Calculated properties

HSE06 hybrid DFT gives the B_Ga–Fe_Ga complex in GaN (charge +1, spin 3, about C1 symmetry, nucleus: Ga with 4 N at 1.93 to 1.95 Å, 5.5 Å from the atom with the most spin) (remark: a state with opposed spins is lower; not HSE06's ground state; the isotropic part lacks core polarization) a Fermi contact term for ⁶⁹Ga of -16.3 MHz and a b(⁶⁹Ga) (axial hf term, A∥ = a + 2b) of -0.15 MHz.